formula & space group & case & theory & result \\
\hline
YSi & P21/m & - & HSE06 & D(E) averaged from about 0.4 eV below to about 0.4 eV above E_F 0.417 states/eV per atom \\
Ga3N2As & P3m1 & -1% biaxial strain in the (10-10) plane & AM05 & D(E) averaged from about 0.4 eV below to about 0.4 eV above E_F 0.088 states/eV per atom \\
SrMg2PtPb & Fmm2 & - & r2SCAN & D(E) averaged from about 0.4 eV below to about 0.4 eV above E_F 0.545 states/eV per atom; largest normal-mode wavenumber at the simulation cell's Brillouin-zone center 273.6 cm-1 \\
ZrPdZn2 & Imm2 & - & r2SCAN & D(E) averaged from about 0.4 eV below to about 0.4 eV above E_F 0.410 states/eV per atom; largest normal-mode wavenumber at the simulation cell's Brillouin-zone center 224.1 cm-1 \\
TaVB4 & P6/mmm & 2 + 2 superlattice & rSCAN & D(E) averaged from about 0.4 eV below to about 0.4 eV above E_F 0.364 states/eV per atom \\
Nb4S3Se5 & P3m1 & -2.4% uniaxial strain along [1-100] & v2-sregTM & D(E) averaged from about 0.4 eV below to about 0.4 eV above E_F 0.713 states/eV per atom \\
BaSrAu4Ag2Zn4 & C2/m & at 1.5 GPa & PBEsol & D(E) averaged from about 0.4 eV below to about 0.4 eV above E_F 0.356 states/eV per atom \\
Ru4Al3Ge & Im-3m & - & LDA & D(E) averaged from about 0.4 eV below to about 0.4 eV above E_F 0.609 states/eV per atom; polycrystalline shear modulus in the Voigt-Reuss-Hill approximation 119.8 GPa; E_VRH 308.5 GPa; largest normal-mode wavenumber at the simulation cell's Brillouin-zone center 364.5 cm-1; ΔH_mix relative to RuAl (Pm-3m) and RuGe (Pm-3m) -37.84 meV per atom; ν_H 0.288 \\